TiBiS2 (space group P-6m2)
functional: AM05+SOC
net spin moment: 0.12 μB per atom

TiW3 (space group P4/mmm)
functional: PBEsol
remark: without LO-TO splitting
highest phonon wavenumber at q = 0 (without LO–TO splitting): 303 cm⁻¹

Hf4GaP (space group I422)
functional: PBEsol
V/N: 18.1 A^3/atom

ZrGeSb (space group P4/nmm, no. 129), +2% uniaxial deformation along [001], cell otherwise fixed
functional: HISS
lowest zone-centre optic mode frequency (negative when imaginary): 99.67 cm⁻¹

Cd4HgS5 (space group I-4m2)
functional: SevenNet-l3i5 (machine-learned potential)
V/N: 26.4 A^3/atom

KCdP (space group P6₃/mmc, no. 194)
functional: PBEsol+D3(BJ)
bulk modulus: 37 GPa

CdVPd₂ (space group P4/mmm, no. 123)
functional: PBEsol
ρ × λ (directional average): 9.706 10⁻¹⁶ Ω m²
in-plane ρ_0 × λ (⊥ c): 9.424 10⁻¹⁶ Ω m²
c-axis resistivity–mean free path product: 10.32 10⁻¹⁶ Ω m²
isotropic Poisson ratio (VRH): 0.318
longitudinal sound speed in the polycrystalline material: 5.035 km/s
transverse elastic wave velocity in the polycrystal: 2.602 km/s

La3PSe2 (space group C2/m)
functional: r²SCAN
V/N: 28.3 A^3/atom

CsCl₃ (space group R3̄m, no. 166)
functional: HSE06
E_f: -1.04 eV atom⁻¹

Na₂HgSiS₄ (space group I4̄2m, no. 121)
functional: HSE06
computed energy band gap: 2.31 eV

Hf2ZrVZn2Ga2 (space group C222)
functional: WC
remark: doubtful: it includes the strain energy of another functional's geometry
mixing energy relative to HfZrZnGa and HfVZnGa in the I4̄m2 structure: 26.15 meV atom⁻¹

HfTi₂VN₄ (space group P3m1, no. 156)
functional: r²SCAN
V/N: 9.8 A^3/atom

YLuPAsO₈ (space group I4̄m2, no. 119)
functional: LDA
mean clamped-ion dielectric constant: 3.494
static refractive index n(0) averaged over directions: 1.869
optical anisotropy Δn (n_e − n_o): 0.108

TaGe (space group I4₁md, no. 109), lattice parameters set to TaP values
functional: HISS
computed energy band gap: 0.00 eV

InGa₅P₅Sb (space group P3m1, no. 156)
functional: HSE06
computed direct gap E_g,dir: 0.491 eV

TaNb3Co4Si4 (space group P-43m)
functional: GAM
E_f: -0.39 eV atom⁻¹